DFT results

| Compound | Symmetry | Case | lab value | Theory | Remark | Result |
|---|---|---|---|---|---|---|
| CsMgBr₃ | P6₃/mmc, no. 194 | - | - | GGA-PBEsol | - | frequency of the highest optical mode at Γ in the computed cell 328.6 cm-1 |
| orthorhombic CsPbBr₃ | - | (010) surface, 6.8 Å film | - | SevenNet-0+D3(BJ) (machine-learned potential) | - | γ_surf 0.26 J m-2 |
| ordered In₀.₅Ga₀.₅S | P3m1, no. 156 | 2D sheet, 1 layer | - | PBE+D3(BJ) | - | calculated E_g (direct) 2.121 eV |
| nevskite (BiSe) | P-3m1 | neutral Bi vacancy (site 2 of 3), 36-atom cell | - | PBE+D3(BJ) | - | mean radial shift ⟨Δr⟩ of the defect's first neighbours (negative if inward) 0.072 angstrom; largest displacement of a host atom 0.261 angstrom |
| Ga₂AlN₃ | Imm2, no. 44 | Ga-site Sn (Sn_Ga), 5.56% Sn | - | r²SCAN | - | lattice constant a 3.169 angstrom; cell length b 9.511 angstrom; cell parameter along the c axis 4.479 angstrom; average bond length at the dopant site (4 nearest neighbors) 2.073 angstrom; ΔV/V (per-atom volumes) 1.839 % |
| L12 Pt₃Zn | - | (111) surface, 4.5 Å film | - | DFT-LDA | - | density of states N(E) averaged over approximately E_F ± 0.2 eV 1.017 states/eV per atom |
| BN | P6̄m2, no. 187 | N-site S (S_N) (site 1 of 2), 1 in 18 | - | rev-vdW-DF2 | doubtful: the cell's symmetry or starting geometry may have kept it from a lower structure | lattice constant a 2.547 angstrom; cell parameter along the c axis 6.464 angstrom; average bond length at the dopant site (3 nearest neighbors) 1.701 angstrom; ΔV/V (per-atom volumes) 2.649 % |
| ScInO₃ | R32, no. 155 | neutral vacant Sc site (Va_Sc), 40-atom cell | - | GGA-PBE | - | total spin magnetic moment of the cell 3 μB; largest atomic spin magnetic moment 0.430 μB |
| beta-BaZn₂As₂ | I4/mmm, no. 139 | (101) surface, 3.9 Å film | - | r²SCAN | - | ionization potential 4.12 eV |
| AuCuSn2 | P-3m1 | (11-20) surface, 8.6 Å film | - | PET-OMat-S (machine-learned potential) | - | γ_surf 0.69 J m-2 |
| alpha-PbF₂ | Pnma, no. 62 | (001) surface, 11.7 Å film | bulk PbF2 (CaF2 type, Fm-3m): band gap 5.0 eV (approximate) | RPBE | - | calculated E_gap 4.41 eV |
| ordered In₀.₅Ga₀.₅S₀.₅Se₀.₅ | P3m1, no. 156 | Ga-site Pb (Pb_Ga) (next to 1 Ga and 3 S), 1 in 8 | - | MACE-MPA-0+D3(BJ) (machine-learned potential) | - | substitution energy 1.14 eV |
| AgInSe₂ | P3m1, no. 156 | - | - | DFT-LDA | - | stiffness matrix element C33 84.16 GPa; stiffness matrix element C44 9.22 GPa |
| La₂Ni₂In | P4/mbm, no. 127 | (100) surface, 7.5 Å film | - | GGA-PBEsol | - | density of states N(E) averaged over approximately E_F ± 0.2 eV 0.730 states/eV per atom |
| ordered Na₀.₇₅Li₀.₂₅TaO₃ | R32, no. 155 | - | - | GGA-PBEsol | - | formation energy -2.73 eV per atom |
| TiMoN₂ | P3̄m1, no. 164 | - | - | revPBE | doubtful: it includes the strain energy of another functional's geometry | formation energy -0.79 eV per atom |
| AuCuSn8 | C222 | - | - | GGA-PBE | - | lattice constant a 6.655 angstrom; cell length b 11.72 angstrom; cell parameter along the c axis 6.535 angstrom; theoretical density 7.884 g/cm3; average nearest-neighbor distance ⟨d_NN⟩ 2.822 angstrom; minimum distance between any two atoms 2.803 angstrom |
| Li7VAs4 | C2/c | Te substituting for As (site 2 of 2), 1 in 8 | - | MS2 | doubtful | calculated max. energy gap near E_F 0.447 eV |
| HfNbAlC | P3̄m1, no. 164 | C-site B (B_C) (next to 6 Hf), 1 in 8 | - | GGA-PBEsol | - | substitution energy 1.48 eV |
| Pb₂TiSnO₆ | I4mm, no. 107 | - | - | GGA-PBE | - | lattice constant a 5.484 angstrom; cell parameter along the c axis 9.912 angstrom |
| Ta₂NbC₃ | P3̄m1, no. 164 | - | - | GGA-PBE | - | density of states N(E) averaged over approximately E_F ± 0.2 eV 0.309 states/eV per atom |
| fluorite-type CoSi2 | Fm-3m | - | - | GGA-PBEsol | - | density of states N(E) averaged over approximately E_F ± 0.4 eV 0.343 states/eV per atom |
| MnReS₄ | P1̄, no. 2 | 2D sheet, 2 layers | - | PBE+D3(BJ) | doubtful | calculated E_gap 0.86 eV |
| FePd | R3̄m, no. 166 | (112̄0) surface, 4.0 Å film | - | GGA-PBEsol | - | workfunction 4.63 eV |